DFT results

formula	case	functional	remark	peak cross-section of the O K-edge absorption (1st of 3 peaks) [Mb]	peak cross-section of the O K-edge absorption (2nd of 3 peaks) [Mb]	peak cross-section of the O K-edge absorption (3rd of 3 peaks) [Mb]
InGaZnO4 (amorphous)	O atom (neighbours Ga at 1.98 Å (which has 4 O), In at 2.13 Å (5 O), Zn at 2.16 Å (5 O), In at 2.20 Å (5 O); 2.27 Å from the defect) at an O vacancy (charge +2; the missing O was bonded to 1 In, 2 Ga and 1 Zn; nearest metals Ga at 2.3 Å, In at 2.4 Å, Ga at 2.5 Å, Ga at 2.8 Å and Zn at 2.9 Å), broadening width 1 eV, energies corrected to reproduce the experimental peak in ZnO	LAK with a full core hole on r2SCAN geometries	not checked against measurements; a learned potential made the glass	1.09	0.53	0.53